First-principles data

α-Sn (Fd-3m, No. 227), (110) surface plane, outermost layer Sn, subsurface Sn / r2SCAN meta-GGA / directionally averaged tensile surface stress 0.4 N/m
Y2Cu2In (P4/mbm), (110) surface, ending in half a plane of In over Y / r2SCAN meta-GGA / directionally averaged tensile surface stress 0.6 N/m